First-principles data

A two-dimensional structure of Sn₃Ge₃H₂ (chlorine replacing the outermost hydrogen) was studied in DFT-HSE06 (remark: doubtful: the step to a band edge, which was taken from another method's bands, may not hold here), where its WF equals 5.95 eV.

Within DFT (LDA), the (100) surface plane of niobium diarsenide (space group C2/m) (8.1 Å slab) is found to have a WF of 4.82 eV.

Within DFT-PBEsol, the (100) surface plane of YMnSi (space group P4/nmm) (7.7 Å slab) is found to have a WF of 3.47 eV.

Within DFT-r2SCAN, the (100) surface plane of NiPdSi₂ (space group P2₁) (9.0 Å slab) is found to have a WF of 4.99 eV.

Within DFT-PBE, a neutral Te-on-Bi antisite in a sheet of SnBiSbTe4 (28-atom cell) is found to have a WF of 4.74 eV.

Within DFT (LDA), the (0001) surface of Ru3Ga (space group P63/mmc) (8.6 Å film) is found to have a WF of 5.03 eV.

Within DFT-PBEsol, the (110) surface of LiTiO2 (space group P4/mmm) (6.3 Å film) is found to have a WF of 2.30 eV.

Within DFT-PBE, the (010) surface plane of PtPd₅Si₃ (space group Amm2) (5.6 Å slab) is found to have a WF of 4.66 eV.